{"compound": "bare Ru(10-10) surface", "system": "reaction Ru(EtCp)2 → C14H17Ru* + H* (by C-H scission; Ru(EtCp)2 = bis(ethylcyclopentadienyl)ruthenium) at a full inhibitor layer of aniline (bound by aniline → C6H6N* + ½ H2; 3.3 per nm²), less one molecule per cell,, 10 Pa gas pressure, 0.92 nm² cell", "method": "transition-state theory on r2SCAN+rVV10", "remark": "not checked against measurements; crowded by its periodic images; r2SCAN+rVV10's magnetism here may be an artefact; with estimated vibrations", "Arrhenius Ea of the reaction from the adsorbed state at 250 °C [eV]": 0.10, "log10 of the prefactor of the reaction from the adsorbed state in s⁻¹ at 250 °C": 13.6, "decadic logarithm of the rate coefficient in s⁻¹ for reaction out of the adsorbed state at 250 °C": 12.6}
{"compound": "amorphous HfO2 film surface with an areal OH density of 6.7/nm²", "system": "reaction O-H* + HfCp(OMe)3 → O-Hf(C5H5)(OMe)2* + MeOH (HfCp(OMe)3 = (cyclopentadienyl)trimethoxohafnium) at a full inhibitor layer of (dimethylamino)trimethylsilane (bound by SiMe3(NMe2) + H* → SiC3H9* + C2H7N; 2.5 per nm²), less one molecule per cell,, 10 Pa gas pressure, 1.19 nm² cell", "method": "transition-state theory on rev-vdW-DF2//r2SCAN+rVV10", "remark": "not checked against measurements; one patch of a glass that a learned potential made; with estimated vibrations", "Arrhenius Ea of the reaction from the adsorbed state at 250 °C [eV]": 0.81, "decadic logarithm of the rate coefficient in s⁻¹ for reaction out of the adsorbed state at 250 °C": 5.3, "log10 of the reaction probability at 250 °C": -7.3}
{"compound": "bare TiN(100)", "system": "reaction [C4H9S]* + ZnEt2 → Et* + [C4H9S]ZnEt (ZnEt2 = diethylzinc) at a full inhibitor layer of butanethiol (bound by BuSH → C4H9S* + ½ H2; 5.6 per nm²), less one molecule per cell,, 1.78 nm² cell, gas at 10 Pa", "method": "transition-state theory on r2SCAN+rVV10", "remark": "not checked against measurements; the reference layer relaxed to a lower form; with estimated vibrations", "Arrhenius Ea of the reaction from the adsorbed state at 250 °C [eV]": 0.74, "log10 of the prefactor of the reaction from the adsorbed state in s⁻¹ at 250 °C": 13.3, "decadic logarithm of the rate coefficient in s⁻¹ for reaction out of the adsorbed state at 250 °C": 6.2, "decadic logarithm of the reverse reaction rate constant, k in s⁻¹, at 250 °C": 11.2, "Arrhenius-form activation energy for release of the gaseous product from the surface at 250 °C [eV]": 0.89, "log10 of the attempt frequency for desorption of the volatile product in s⁻¹ at 250 °C": 17.4}
{"compound": "amorphous Al2O3 film surface with an areal OH density of 7.2/nm²", "system": "reaction O-H* + ZnEt2 → O-ZnEt* + C2H6 (ZnEt2 = diethylzinc) at a full inhibitor layer of aniline (bound by aniline + OH* → C6H6N* + H2O; 4.5 per nm²), less one molecule per cell,, 10 Pa gas pressure, 1.11 nm² cell", "method": "transition-state theory on r2SCAN+rVV10", "remark": "not checked against measurements; crowded by its periodic images; one patch of a glass that a learned potential made; the slab has a lower form; with estimated vibrations", "Arrhenius Ea of the reaction from the adsorbed state at 250 °C [eV]": 0.74, "log10 of the prefactor of the reaction from the adsorbed state in s⁻¹ at 250 °C": 10.8, "decadic logarithm of the rate coefficient in s⁻¹ for reaction out of the adsorbed state at 250 °C": 3.7}
{"compound": "SiO2 (amorphous, dried, strained exposed Si, 1.4 free OH/nm²)", "system": "reaction O-H* + Ru(tmm)(CO)3 → O-Ru(CO)3(tmm·H)* (Ru(tmm)(CO)3 = tricarbonyl(trimethylenemethane)ruthenium) at a full inhibitor layer of (dimethylamino)trimethylsilane (bound by SiMe3(NMe2) → SiC3H9* + C2H6N*; 0.7 per nm²), 10 Pa gas pressure, 1.45 nm² cell", "method": "transition-state theory on r2SCAN+rVV10", "remark": "not checked against measurements; one patch of a glass that a learned potential made; the slab has a lower form; with estimated vibrations", "Arrhenius Ea of the reaction from the adsorbed state at 250 °C [eV]": 1.14, "log10 of the prefactor of the reaction from the adsorbed state in s⁻¹ at 250 °C": 12.7, "decadic logarithm of the rate coefficient in s⁻¹ for reaction out of the adsorbed state at 250 °C": 1.7, "decadic logarithm of the reverse reaction rate constant, k in s⁻¹, at 250 °C": 1.7, "log10 of the forward turnover frequency in s⁻¹ at 250 °C, neglecting the reverse reaction": -5.6}
{"compound": "bare Cu(111) surface", "system": "reaction HfCp(NMe2)3 → C11H22HfN3* + H* (by C-H scission; HfCp(NMe2)3 = (cyclopentadienyl)tris(dimethylamido)hafnium) at a full inhibitor layer of butanoic acid (bound by nPrCOOH → C4H7O2* + ½ H2; 6.1 per nm²), 10 Pa gas pressure, 1.48 nm² cell", "method": "transition-state theory on rev-vdW-DF2//r2SCAN+rVV10", "remark": "not checked against measurements; a surface atom is drawn up, over an unknown barrier; from a constrained structure, not a true saddle; the inhibitors move aside, over an unknown barrier; with estimated vibrations", "Arrhenius Ea of the reaction from the adsorbed state at 250 °C [eV]": 3.40, "decadic logarithm of the rate coefficient in s⁻¹ for reaction out of the adsorbed state at 250 °C": -20.0, "log10 of the reaction probability at 250 °C": -35.6}
{"compound": "bare W(110) surface", "system": "reaction [C6H6N]* + Si(OH)(OtBu)3 → OH* + [C6H6N]Si(OtBu)3* (Si(OH)(OtBu)3 = tris(tert-butoxy)(hydroxy)silane) at a full inhibitor layer of aniline (bound by aniline → C6H6N* + ½ H2; 2.7 per nm²), 10 Pa gas pressure, 1.48 nm² cell", "method": "transition-state theory on optB88-vdW//r2SCAN+rVV10", "remark": "not checked against measurements; an unconfirmed saddle; with estimated vibrations", "Arrhenius Ea of the reaction from the adsorbed state at 250 °C [eV]": 1.52, "decadic logarithm of the rate coefficient in s⁻¹ for reaction out of the adsorbed state at 250 °C": -3.1, "decadic logarithm of the reverse reaction rate constant, k in s⁻¹, at 250 °C": 1.3, "log10 of the forward turnover frequency in s⁻¹ at 250 °C, neglecting the reverse reaction": -7.1}
{"compound": "Mo(110), with half a layer of O in threefold hollows (2×1)", "system": "reaction Hf(NEtMe)4 → C12H31HfN4* + H* (by C-H scission, on the surface's metal atoms; Hf(NEtMe)4 = tetrakis(ethylmethylamido)hafnium), 1.12 nm² cell, gas at 10 Pa", "method": "transition-state theory on r2SCAN+rVV10", "remark": "this method missed its lab check on sticking probabilities; crowded by its periodic images; other bonds change too; with estimated vibrations", "Arrhenius Ea of the reaction from the adsorbed state at 250 °C [eV]": 0.35, "log10 of the prefactor of the reaction from the adsorbed state in s⁻¹ at 250 °C": 13.7, "decadic logarithm of the rate coefficient in s⁻¹ for reaction out of the adsorbed state at 250 °C": 10.3, "decadic logarithm of the reverse reaction rate constant, k in s⁻¹, at 250 °C": 11.4, "log10 of the reaction probability at 250 °C": 0.0}
{"compound": "amorphous Si3N4 functionalized with fluorine at 4.3 atoms/nm² and NH at 4.3 groups/nm²", "system": "reaction Ru(dmbd)(CO)3 → Ru(dmbd)(CO)2* + CO (Ru(dmbd)(CO)3 = tricarbonyl(2,3-dimethylbutadiene)ruthenium), 10 Pa gas pressure, 1.16 nm² cell", "method": "transition-state theory on HSE06-D3(BJ)//r2SCAN+rVV10", "remark": "r2SCAN+rVV10 missed its lab check on sticking probabilities; a higher saddle may lie on the way; an unconfirmed saddle; an upper limit; its edge-sharing tetrahedra may be unusually reactive; one patch of a glass that a learned potential made; the slab has a lower form", "Arrhenius Ea of the reaction from the adsorbed state at 250 °C [eV]": 1.75, "decadic logarithm of the rate coefficient in s⁻¹ for reaction out of the adsorbed state at 250 °C": -3.5, "log10 of the reaction probability at 250 °C": -13.8}